First-principles data

Task: estimate the DFT-PBEsol result for Ba2NbO4 (I4/mmm).
Answer: surface energy of the lowest termination of the easiest face 0.50 J/m²

Task: estimate the r2SCAN+rVV10 result for tetragonal In2BiSb (I-42d, No. 122).
Answer: surface energy of the lowest termination of the easiest face 0.43 J/m²

Q: What does r2SCAN+rVV10 give for tetragonal NaEu2Zn (P4/mmm, No. 123)?
A: The surface energy of the lowest termination of the easiest face is 0.24 J/m².

Q: What does DFT-r2SCAN give for Sc6Rh7Ga16 (Fm-3m)?
A: The surface energy of the lowest termination of the easiest face is 1.18 J/m² and the work function of the lowest termination of the easiest face is 4.19 eV.

Q: What does DFT-r2SCAN give for orthorhombic Ca2CuSi3 (Fmmm, No. 69)?
A: The surface energy of the lowest termination of the easiest face is 0.92 J/m².

Task: estimate the r2SCAN+rVV10 result for 1T'-TaTe2.
Answer: surface energy of the lowest termination of the easiest face 0.22 J/m² and work function of the lowest termination of the easiest face 4.93 eV

Q: What does r2SCAN+rVV10 give for tetragonal Zr4NbTe4 (I4/m, No. 87)?
A: The surface energy of the lowest termination of the easiest face is 0.60 J/m² and the work function of the lowest termination of the easiest face is 3.50 eV.

Task: estimate the DFT-r2SCAN result for orthorhombic Th2HTe3 (Pnma, No. 62).
Answer: surface energy of the lowest termination of the easiest face 0.35 J/m²